Task: estimate the WC+SOC result for NaCl-type scandium phosphide.
Answer: density of states within about 0.2 eV of the Fermi level 0.132 states/eV per atom

Q: What does r²SCAN give for Au2Mg3Ru (P4/mmm)?
A: The density of states within about 0.2 eV of the Fermi level is 0.480 states/eV per atom, the shear modulus (Hill average) is 43.39 GPa, the Young's modulus (Hill average) is 114.5 GPa, the elastic constant C11 is 131.6 GPa, the elastic constant C12 is 99.29 GPa and the elastic constant C13 is 78.06 GPa.